Simulation summary

compound	system	method	remark	initial-state part of the F 1s shift (relative to F bonded to Mo in gaseous MoF6) [eV]
clean (0001) surface of hexagonal La$_2$O$_3$	F atom (bonded to 4 La of the surface) of reacted MoF6 (split into F5MoO (with O from the slab, on La) and F (on La)), adsorbed at a surface density of 0.83 × 10¹⁴ per cm²	r2SCAN ΔSCF on r2SCAN+rVV10 geometries	not checked against measurements; other products may be lower	-2.75